DFT results

1. ScPd2Pb [No. 225]: r2SCAN rigidity modulus 27 GPa, E 77 GPa
2. platinum monoboride [No. 194]: PBE rigidity modulus 47 GPa, E 132 GPa
3. GdYZr3N5 [No. 160]: r2SCAN rigidity modulus 153 GPa, E 373 GPa
4. Li4GdAs2 [No. 166]: r2SCAN+rVV10 rigidity modulus 45.5 GPa, E 105 GPa